When the gas-phase EI fragmentation ZrF2(OH) + e⁻ → [ZrF(OH)]⁺ + F + 2e⁻ is calculated with r2SCAN-D4//ωB97X-D3(BJ) (remark: not checked against measurements), the E_th (thermochemical, 0 K) is 13.57 eV.
When the gas-phase dissociative ionization e⁻ + Ta(CH2Ph)Cl4 → Ta(CH2Ph)Cl3⁺ + Cl + 2 e⁻ is calculated with r2SCAN-D4//ωB97X-D3(BJ) (remark: not checked against measurements), the E_th (thermochemical, 0 K) is 10.09 eV.
When the gas-phase EI fragmentation SiH2F + e⁻ → [SiHF]⁺ + H + 2e⁻ is calculated with r2SCAN-D4//ωB97X-D3(BJ) (remark: not checked against measurements), the E_th (thermochemical, 0 K) is 11.94 eV.
When the gas-phase dissociative electron attachment e⁻ + ZrCl3(OEt) → ZrCl2(OEt)⁻ + Cl is calculated with PBE0-D3(BJ)//ωB97X-D3(BJ) (remark: not checked against measurements), the E_th (thermochemical, 0 K) is 4.18 eV.
We ran ωB97M-V//ωB97X-D3(BJ) on the ZrCl4⁺ + C2H4 + 2e⁻ channel in electron ionization of gas-phase ZrCl4(C2H4) (remark: not checked against measurements) and found that its E_th (thermochemical, 0 K) is 11.51 eV.
We ran r2SCAN-D4//ωB97X-D3(BJ) on the gas-phase EI fragmentation MoCl3I + e⁻ → [MoCl3]⁺ + I + 2e⁻ (remark: not checked against measurements) and found that its E_th (thermochemical, 0 K) is 11.15 eV.
When the gas-phase dissociative electron attachment e⁻ + BCl(NEtMe) → B(NEtMe) + Cl⁻ is calculated with CCSD(T)//ωB97X-D3(BJ) (remark: not checked against measurements), the E_th (thermochemical, 0 K) is 0.12 eV.
When the gas-phase dissociative ionization e⁻ + BCl2(NHtBu) → BCl2⁺ + NHtBu + 2 e⁻ is calculated with r2SCAN-D4//ωB97X-D3(BJ) (remark: not checked against measurements), the E_th (thermochemical, 0 K) is 12.66 eV.
We ran PBE0-D3(BJ)//ωB97X-D3(BJ) on the gas-phase DEA reaction CHF=CF + e⁻ → C2HF + F⁻ (parent molecule: 1,2-difluorovinyl radical) (remark: not checked against measurements) and found that its E_th (thermochemical, 0 K) is -0.65 eV.
When electron ionization of gaseous SiO with loss of a neutral oxygen atom to leave Si⁺ + 2e⁻ is calculated with ωB97M-V//ωB97X-D3(BJ) (remark: not checked against measurements), the E_th (thermochemical, 0 K) is 16.15 eV.
When the gas-phase dissociative ionization e⁻ + dmbd → CH3C(CH2)C(CH)CH3⁺ (rearranged) + H + 2 e⁻ (parent molecule: 2,3-dimethyl-1,3-butadiene) is calculated with B2GP-PLYP-D3(BJ)//ωB97X-D3(BJ) (remark: this method's mean absolute error is over its lab check's limit), the E_th (thermochemical, 0 K) is 10.86 eV.
When dissociative electron attachment to gas-phase SOI2 yielding O⁻ and SI2 is calculated with B2GP-PLYP-D3(BJ)//ωB97X-D3(BJ) (remark: not checked against measurements), the E_th (thermochemical, 0 K) is 2.45 eV.
When the gas-phase dissociative ionization e⁻ + SiH2(NCO) → SiH2⁺ + NCO + 2 e⁻ is calculated with B2GP-PLYP-D3(BJ)//ωB97X-D3(BJ) (remark: not checked against measurements), the E_th (thermochemical, 0 K) is 13.08 eV.
When the gas-phase ion-pair formation e⁻ + GeMe3(OCH2CF3) → GeMe2(OCH2CF3)⁺ + CH3⁻ + e⁻ is calculated with PBE0-D3(BJ)//ωB97X-D3(BJ) (remark: not checked against measurements), the E_th (thermochemical, 0 K) is 9.86 eV.
When the gas-phase EI fragmentation InCl3(NH3) + e⁻ → [InCl2(NH3)]⁺ + Cl + 2e⁻ is calculated with r2SCAN-D4//ωB97X-D3(BJ) (remark: not checked against measurements), the E_th (thermochemical, 0 K) is 11.02 eV.
We ran B2GP-PLYP-D3(BJ)//ωB97X-D3(BJ) on electron ionization of gaseous SnCl2(OH)2 with neutral loss of SnCl2(OH) to leave OH⁺ and 2 free electrons (remark: not checked against measurements) and found that its E_th (thermochemical, 0 K) is 16.55 eV.
We ran B2GP-PLYP-D3(BJ)//ωB97X-D3(BJ) on dissociative ionization of gaseous RhOF2 into RhOF + F⁺ + 2 e⁻ by electron impact (remark: not checked against measurements) and found that its E_th (thermochemical, 0 K) is 20.87 eV.
We ran ωB97M-V//ωB97X-D3(BJ) on the gas-phase dissociative electron attachment e⁻ + PtMe2 → PtMe + CH3⁻ (remark: not checked against measurements; includes a large, rough spin-orbit shift) and found that its E_th (thermochemical, 0 K) is 2.48 eV.
When the gas-phase dissociative ionization e⁻ + GaMe2(OSiH3) → GaMe2⁺ + SiH3O + 2 e⁻ is calculated with ωB97M-V//ωB97X-D3(BJ) (remark: not checked against measurements), the E_th (thermochemical, 0 K) is 10.76 eV.
When the gas-phase dissociative ionization e⁻ + MoO2Cl(NEt2) → MoOCl(NEt2) + O⁺ + 2 e⁻ is calculated with ωB97M-V//ωB97X-D3(BJ) (remark: not checked against measurements; a ground state's spin is unsure), the E_th (thermochemical, 0 K) is 20.05 eV.
We ran ωB97M-V//ωB97X-D3(BJ) on the MnI⁺ + CO + 2e⁻ channel in electron ionization of gas-phase MnI(CO) (remark: not checked against measurements) and found that its E_th (thermochemical, 0 K) is 8.14 eV.
When dissociative ionization of gaseous InCl2(NH3) into InCl(NH3) + Cl⁺ + 2 e⁻ by electron impact is calculated with ωB97M-V//ωB97X-D3(BJ) (remark: not checked against measurements), the E_th (thermochemical, 0 K) is 15.32 eV.
We ran PBE0-D3(BJ)//ωB97X-D3(BJ) on dissociative ionization of gaseous TiHF2 into TiHF + F⁺ + 2 e⁻ by electron impact (remark: not checked against measurements) and found that its E_th (thermochemical, 0 K) is 23.67 eV.
When the dissociative attachment process e + RuClBr3 → Br + RuClBr2⁻ in the gas phase is calculated with B2GP-PLYP-D3(BJ)//ωB97X-D3(BJ) (remark: not checked against measurements), the E_th (thermochemical, 0 K) is -1.30 eV.